First-principles data

We ran HSE06 on r2SCAN+rVV10 geometries on wurtzite GaN alloyed with Lu at 8.33% of the cation sites ((0001) film, ε_xx = ε_yy = -2%, single SQS cell (Ga44Lu4N48), lowest unconstrained switching pathway found, 48 f.u. switched) and found that its computed VBM–CBM gap (at the transition state) is 3.3 eV. We ran ωB97M(2)//PBE0-D3(BJ) on the gas-phase reaction SiF(OMe)3 → SiF(OMe)2 + OMe (remark: not checked against measurements) and found that its BDE at 298 K is 520.5 kJ mol⁻¹. We ran transition-state theory on optB88-vdW//r2SCAN+rVV10 on MoOCl4 adsorbed on a full inhibitor layer of 3-hexyne (bound by hexyne → C6H9* + ½ H2; 3.3 per nm²), less one molecule per cell, on bare Mo(110) (1.54 nm² cell, gas at 10 Pa) (remark: not checked against measurements; with estimated vibrations) and found that its log10(θ) at adsorption-desorption equilibrium for the intact molecule, 400 °C, reactions ignored is 0.0. When a Ga atom (bonded to 4 O; 3.30 Å from the defect) at an O vacancy holding one H (charge +1; as H on metal; the missing O was bonded to 4 Ga; nearest metals Ga at 1.8 Å, Ga at 2.0 Å, Ga at 2.2 Å, Ga at 2.2 Å and Ga at 3.3 Å) in amorphous indium gallium oxide with an atomic In:Ga ratio of 1:2 is calculated with LAK on r2SCAN geometries (remark: such values missed their lab check; a learned potential made the glass), the ⁷¹Ga QCC (C_Q) is -20.1 MHz. When HfO2 in the polar orthorhombic Pca2_1 structure with W replacing 6.25% of the cations and 3.12% of the cation sites left empty for charge compensation (zero stress, one Hf29W2O64 special quasirandom structure (SQS)) is calculated with r2SCAN+rVV10, the average Born effective charge of W is 6.69 e, the average Born effective charge of Hf is 5.24 e and the average Born effective charge of O is -2.58 e. We ran RPBE-D3//r2SCAN+rVV10 on AlMe3 adsorbed on amorphous SiO2 with 2.1 OSiMe3 and 2.1 OH per nm² (adsorbed as the whole molecule, 0.69 per square nanometre) (remark: not checked against measurements; distant slab atoms move, so it may depend on the cell's size; one small patch, and a learned potential made the glass; counts from the monomer, though the vapour can be largely dimers; the surface is metastable, as it has a lower form) and found that its ΔE_ads (negative means binding) is -0.88 eV. We ran r2SCAN+rVV10//rev-vdW-DF2 on the surface reaction Ti(C2H5)Br3* → Ti(C2H4)Br3* + H* on the Al-terminated γ-TiAl(110) surface (remark: the same calculation in rev-vdW-DF2 missed its lab check; the slab's lower magnetic state isn't used; further bonds break past the saddle) and found that its E_TS − E_IS, with the adsorbed reactant as initial state is 0.97 eV. We ran r2SCAN-D4//ωB97X-D3(BJ) on the dissociation of gaseous SiCl2(NH3) into SiCl2 and NH3 (remark: not checked against measurements) and found that its bond cleavage energy at 0 K is 0.91 eV. When the fourth transition state in the aqueous cleavage of the Si-O bond of Si(OH)F2-OSiH3 (a cluster model of SiO2) by HF2⁻ with NH4⁺ (3 further explicit waters, etchant at 1 mol/L, its parts already together, associative path; at this point: H transfer) is calculated with B3LYP-D4/C-PCM, the silicon–oxygen separation along the bond to the leaving group is 1.862 Å and the imaginary-mode frequency ν_i (magnitude) is 524 1/cm. We ran HSE06 hybrid DFT on a Se dopant on a Ge site in GeSi3 (space group P-4m2) (ordered alloy) (remark: a further charge may be stable; this method missed its lab check) and found that its maximum stable charge state, q_max is 2 e and its lower end of the stable charge-state range is 0.00 e. When the reaction Si-O + HCl → Si-Cl + H-O of one molecule with one Si-O bond in organosilicate glass (SiCOH) with CH2 as a quarter of its bridges (modelled as Si32C16O48H32) (at one 1.62 Å bond picked as typical, with the attacked Si bonded to 4 O, and the leaving O to 2 Si at an angle of 144° to the bond, at the transition state) is calculated with r2SCAN+rVV10 (remark: the glass is a bond-switching model; the attacked bond doesn't fully break), the partial charge of the attacked silicon from Bader analysis is 3.19 e, the leaving O Bader charge is -1.48 e, the partial charge (Bader) on the molecule's Cl is -0.76 e and the transferred-H Bader charge is 0.64 e. We ran ωB97M-V/SMD//B3LYP-D4 on Si–Si bond scission in Si(SiH3)F2-SiH3 (Si cluster model) by aqueous F⁻ in the presence of NH4⁺ (associative mechanism, 3 additional explicit waters, preformed etchant complex at 1 mol/L) (remark: this method missed its lab check) and found that its ΔE_elec of the reactant complex vs. separated reactants is -39.5 kJ mol⁻¹, its electronic energy of adduct IM1 with respect to the separated reactants is -76.4 kJ mol⁻¹, its electronic energy of the second transition state relative to the separated reactants (Si-O forms and Si-Si breaks) is -11.0 kJ/mol, its electronic energy of the second intermediate (bond cleaved, new group on the central atom) relative to the separated reactants is -14.1 kJ mol⁻¹, its E(TS3) − E(separated reactants) for the step with 2 H transfers is -8.0 kJ mol⁻¹ and its electronic energy of the post-reactive complex measured from the reactants at infinite separation is -187.4 kJ mol⁻¹. We ran transition-state theory on optB88-vdW//r2SCAN+rVV10 on the reaction HfCp(NMe2)3 → C11H22HfN3* + H* (by C-H scission; HfCp(NMe2)3 = (cyclopentadienyl)tris(dimethylamido)hafnium) at a full inhibitor layer of methanesulfonic acid (bound by MeSO3H → CH3SO3* + ½ H2; 6.1 per nm²), less one molecule per cell, on pristine W(110) (lateral cell area 1.48 nm², under 10 Pa of gas) (remark: not checked against measurements; a lower path may exist; assumes that the H is carried off; the inhibitors move aside, over an unknown barrier; with estimated vibrations) and found that its base-10 logarithm of the per-site net rate in s⁻¹ at 150 °C, assuming no competing reactions is -24.5, its base-10 logarithm of the per-site net rate in s⁻¹ at 250 °C, assuming no competing reactions is -21.2 and its base-10 logarithm of the per-site net rate in s⁻¹ at 350 °C, assuming no competing reactions is -18.9. We ran PBEsol on r2SCAN+rVV10 geometries on a shorted capacitor of polar (Pca21) Hf0.5Zr0.5O2 (111) between Ru(0001) electrodes (6 cation planes thick, ordered alloy, hcp Ru strained to fit the film, abrupt single-domain model, polarization counted from cubic fluorite, with 1/4 O added for each outermost cation at its top interface, polarized toward the top interface) (remark: not checked against measurements; includes any change in the interface's reconstruction) and found that its uncorrected oxygen incorporation energy at the stoichiometric interface with respect to O2 at 0 K is -3.17 eV per O added. We ran ωB97M-V//r2SCAN+rVV10 on the reaction OH* + AcOH → OAc* + H2O (AcOH = acetic acid) on amorphous HfO2 with 6.7 OH/nm² (cell footprint 1.19 nm²) (remark: r2SCAN+rVV10 missed its lab check on barriers; one patch of a glass that a learned potential made) and found that its ΔE‡ (from the adsorbed state) is 0.27 eV and its apparent barrier (transition state vs. separated reactants) is -1.04 eV. When anatase-type TiO2 doped with 1 Ti-site La and 1 O-site F per 16 formula units (most stable configuration found, fully relaxed cell) is calculated with HSE06 on r2SCAN+rVV10 geometries (remark: the same calculation in r2SCAN+rVV10 missed its lab check; the rutile cell is partly reconstructed; the rutile cell can't hold a distortion that may lower it; these methods wrongly put other TiO2 phases below rutile), the ΔE_tot w.r.t. the rutile-type phase is -121.6 meV per formula unit. We ran optB88-vdW//r2SCAN+rVV10 on the reaction O-[C5H13O2Si]* + Hf(NMe2)4 → O-Hf(NMe2)3* + [C5H13O2Si]NMe2* (Hf(NMe2)4 = tetrakis(dimethylamido)hafnium) at a full inhibitor layer of trimethoxy(propyl)silane (bound by Si(nPr)(OMe)3 + H* → SiC5H13O2* + CH4O; 2.3 per nm²), less one molecule per cell, on hydroxylated m-ZrO2(-111) with 4.5 × 10¹⁴ bridging OH/cm² (cell footprint 1.33 nm²) (remark: not checked against measurements) and found that its ΔE_rxn (separated reactants → adsorbed products) is -0.27 eV. We ran r2SCAN ΔSCF on r2SCAN+rVV10 geometries on a Cl atom (bonded to Ta, and to Al of the surface; one of 3 alike) of intact adsorbed TaCl5 on clean α-Al2O3(0001) (adsorbed at a surface density of 0.73 × 10¹⁴ per cm²) (remark: its lab check passed, but had no case like this) and found that its Cl 2p3/2 XPS binding energy referred to the vacuum level of the surface before adsorption and calibrated to a single measured peak is 204.76 eV. When an O vacancy near the interface in HfO2/SiO2/Si(110) (in amorphous HfO2, 0.9 Å from the first SiO2/HfO2 interface (interface 2), site coordinated by 3 Hf) is calculated with TASK (remark: one site in one model; a metastable level in HSE06; a lower structure may be missing; the same calculation in HSE06 missed its lab check), the +2/+1 trap level above the silicon valence band edge is 0.82 eV. When wurtzite AlN co-doped with Li (8.33% of cation sites) and Si (16.7% of cation sites) (zero stress, one Al36Si8Li4N48 special quasirandom structure (SQS)) is calculated with DFT-LDA (remark: not checked against measurements), the lattice parameter a is 3.067 Å and the c is 4.918 Å. When Al0.67Sc0.33N with 8.33% cation-site In doping in the layered-hexagonal (h-BN-type) phase, layers held planar (zero stress, one Al28Sc16In4N48 special quasirandom structure (SQS)) is calculated with DFT-LDA (remark: the same calculation in HSE06 missed its lab check), the computed VBM–CBM gap (counting any defect levels) is 1.7 eV. When wurtzite AlN co-doped with Zn (8.33% of cation sites) and V (4.17% of cation sites) (zero stress, one Al42Zn4V2N48 special quasirandom structure (SQS)) is calculated with r2SCAN+rVV10 (remark: this method missed its lab check), the high-frequency dielectric constant perpendicular to the c axis is 4.67 and the electronic dielectric constant along [0001] is 4.88. We ran TASK on near-interface H interstitial in Si4O5N2/Si(001) (2.4 Å deep in the Si from interface 1, bonds to 2 Si at charge +1 vs. 1 Si at charge -1) (remark: one site in one model; a metastable level in HSE06; its depth differs with its charge; the same calculation in HSE06 missed its lab check) and found that its +1/0 trap level above the silicon valence band edge is 0.82 eV and its 0/-1 trap level above the silicon valence band edge is 0.43 eV. We ran HSE06 hybrid DFT on tetragonal (P42/nmc) Hf0.5Zr0.5O2 with Y on 6.25% of the cation sites, Ti on 3.12% of the cation sites and compensating vacancies on 1.56% of the O sites (stress-free, one quasi-random Zr15Hf14Y2TiO63 cell) (remark: not checked against measurements) and found that its smallest of the three pseudocubic lattice parameters is 5.084 Å, its intermediate pseudocubic lattice constant is 5.085 Å and its largest pseudocubic lattice parameter is 5.163 Å. We ran ωB97M-V/SMD//B3LYP-D4 on the first intermediate in the aqueous cleavage of the Si-N bond of SiCl(OH)2-NHSiH3 (a cluster model of nitride with leftover Cl) by HF (3 further explicit waters, etchant at 1 mol/L, associative path; at this point: adduct) and found that its Si-N WBO (bond to leaving group) is 0.80, its IAO charge on the central Si atom is 1.77 e, its IAO atomic charge on the departing N atom is -1.18 e and its Wiberg bond order of the new Si–F bond is 0.47. We ran ωB97M-V//ωB97X-D3(BJ) on the gas-phase dissociation SeH(NEtMe)⁻ (in loosely held pieces) → Se(NEtMe) + H⁻ (remark: not checked against measurements) and found that its ΔE of dissociation at 0 K is 2.44 eV. When gaseous Co(EtCp) (name: (ethylcyclopentadienyl)cobalt) is calculated with PBE0-D3(BJ)//ωB97X-D3(BJ) (remark: not checked against measurements), the electron affinity (vertical) is 0.75 eV, the adiabatic EA is 0.80 eV and the anion vertical detachment energy is 0.86 eV. We ran r2SCAN+rVV10 on the etch step (*N)3Si(NH2) + HF(g) + NH3(g) → (*N)3SiF + NH3(g) + NH3(g) (HF replacing NH2, with NH3 as the proton's relay) on amorphous Si3N4 with 4.3 NH2 and 4.3 NH per nm² (at the Si that starts bonded to N at 1.72, N at 1.75, N at 1.77 and N at 1.77 Å, whose 1.72 Å bond breaks, 1.16 nm² cell) (remark: this method missed its lab check on barriers; its edge-sharing tetrahedra may be unusually reactive; one patch of a glass that a learned potential made; one site of one small amorphous model; the surface is metastable, as it has a lower form) and found that its E(TS) − E(separated reactants) is -0.33 eV and its reverse barrier from the adsorbed products is 1.40 eV. We ran RPBE ΔSCF on r2SCAN+rVV10 geometries on a C atom (bonded to 2 O and C) of intact adsorbed acetic acid on bare Co(0001) surface (adsorbed at a surface density of 1.19 × 10¹⁴ per cm²) (remark: not checked against measurements) and found that its C 1s core-level shift relative to C bonded to 2 O and one C in gas-phase AcOH after adding the work function of the adsorbate-free surface is -2.88 eV. When gaseous TaCl4(OPh) (name: tetrachloro(phenoxo)tantalum) is calculated with B2GP-PLYP-D3(BJ)//ωB97X-D3(BJ) (remark: not checked against measurements), the ionization energy without geometry relaxation is 9.07 eV, the IE_ad is 8.51 eV, the electron affinity (vertical) is 1.42 eV, the adiabatic EA is 2.09 eV and the anion vertical detachment energy is 2.41 eV. We ran optB88-vdW//r2SCAN+rVV10 on RuO4 adsorbed on OH-functionalized 4H-SiC(0001) with one group on each top-layer Si atom (cell footprint 0.98 nm²) (remark: not checked against measurements; an electron probably moves on adsorption; on the hexagonally stacked one of this polytype's two terraces) and found that its adsorption energy for molecular (undissociated) adsorption, negative if favourable is -0.40 eV. We ran r2SCAN-D4//ωB97X-D3(BJ) on the electron-impact fragmentation of SeH(SiH3) gas into the cation Se(SiH3)⁺ and the atomic anion H⁻ (remark: not checked against measurements) and found that its reaction threshold energy from thermochemistry at 0 K is 11.65 eV.